When F occupying the oxygen site in underdense a-InGaZnO₄ (ρ = 5.24 g cm⁻³) (at the oxygen site bound to gallium at 1.86 and 1.90 Å and to zinc at 2.03 and 2.27 Å prior to defect formation) is calculated with HSE06 (remark: a learned potential made the glass; not checked against measurements; one site in one model; includes a lasting rearrangement of the glass), the Fermi level, counted upwards from the conduction band minimum, at which the ion takes two electrons and parts into a neutral O vacancy and a distant ion (charge +1) is 0.58 eV.
When substitutional Cl on the O site in amorphous Ga-Zn-O (Ga:Zn = 2:1) (O site, defect-free cell: d(O–Ga) = 1.94, 2.13 Å, d(O–Zn) = 1.97, 1.98 Å) is calculated with HISS (remark: a learned potential made the glass; not checked against measurements; one site in one model), the Fermi level, counted upwards from the conduction band minimum, at which the ion takes two electrons and parts into a neutral O vacancy and a distant ion (charge +1) is -0.37 eV.
We ran r2SCAN on a single F-for-O substitution in an amorphous oxide with cation composition In:Ga:Zn = 3:1:1 (at an O site with original In–O bond lengths of 2.12, 2.24, 2.34 and 2.37 Å) (remark: a learned potential made the glass; not checked against measurements; one site in one model; includes a lasting rearrangement of the glass) and found that its Fermi level, counted upwards from the conduction band minimum, at which the ion takes two electrons and parts into a neutral O vacancy and a distant ion (charge +1) is 1.10 eV.
We ran r2SCAN on a single F-for-O substitution in an amorphous oxide with cation composition In:Ga:Zn = 1:3:2 (host O site with Ga/In/In/Zn neighbours originally at 1.85/2.06/2.12/2.47 Å) (remark: a learned potential made the glass; not checked against measurements; one site in one model; it settled at another place or with other bonds) and found that its Fermi level, counted upwards from the conduction band minimum, at which the ion takes two electrons and parts into a neutral O vacancy and a distant ion (charge +1) is 0.57 eV.